Formula; Symmetry; System; Method; Result
Be4WO7; No. 216; -; strained cells' levels (r2SCAN, without spin-orbit coupling); hole deformation potential 1.6 eV
cadmium hafnate; No. 62; temperature: 300; Boltzmann equation in PET-MAD, on a structure that the potential relaxed and DFT didn't; "average phonon thermal conductivity at 300 K from Boltzmann transport with an ML potential 4.10 W m-1 K-1; κL along the highest-κL direction (BTE, MLIP, 300 K) 4.72 W m-1 K-1; κL along the lowest-κ direction at 300 K (MLIP, BTE) 3.57 W m-1 K-1; MLIP-based Boltzmann-transport lattice thermal conductivity anisotropy (highest/lowest direction) at 300 K 1.32; isotropic average of κl at 300 K in the absence of isotopic disorder (MLFF-based Boltzmann transport calculation) 4.12 W m-1 K-1; average phonon broadening relative to mode frequency at 300 K from the BTE with a machine-learning force field 2.8 %"
Hf4ZnSi; No. 124; -; DFT-LDA; "density 12.47 g cm⁻³; density of states at the Fermi energy 0.92 per eV per atom"
SnCl2F2; Immm; -; hybrid DFT (HSE06); calculated band-gap energy 3.33 eV
CsK2Au3Sb2; R-3m; -; hybrid DFT (HSE06); calculated band-gap energy 1.34 eV
Ca2P2Se6; No. 14; gap: HSE06, wavelength: 589, thickness: 500; an independent-particle absorption spectrum with spin-orbit coupling (r2SCAN, with HSE06's shift); "calculated blueshift of the optical absorption onset from the electronic band gap, spin–orbit effects included 0.12 eV; SOC-included refractive index at a wavelength of 589 nm 2.67; double refraction at a wavelength of 589 nm with spin-orbit effects included 0.093"
LaRhIr2Ga2; No. 65; -; PBEsol with the coupling to phonons; Sommerfeld coefficient 16.82 mJ/(mol K²)
LaCuO3; No. 62; -; DFT (r2SCAN); "density 6.98 g cm⁻³; energy of cohesion 5.43 eV atom⁻¹"